DFT results

1. V₅RhGe₂ in P-4m2, #115: r2SCAN meta-GGA product of resistivity and electron mean free path along the least favourable axis 12.3 ×10⁻¹⁶ Ω m²
2. NpH₂F₄ in P2/m, #10: HSE06 hybrid DFT theoretical E_g^dir 3.52 eV
3. Sc₂Mn₃Ni in C2/m, #12: r2SCAN meta-GGA Sc 3d PDOS at E_F (states/eV/Sc atom) 0.87, Mn 3d PDOS at E_F (states/eV/Mn atom) 0.70, Ni 3d PDOS at E_F (states/eV/Ni atom) 0.32
4. YICl2 in C2/m: r2SCAN+rVV10 effective mass of electrons in the layer plane 0.98 mₑ, electron effective mass m_n* (density of states) 1.1 mₑ, conduction band effective density of states N_c at 300 K 2.8e+19 per cm³, CB1–CB2 separation 0.34 eV, valence-band hole effective mass 7.4 mₑ, effective mass of holes within the layers 19 mₑ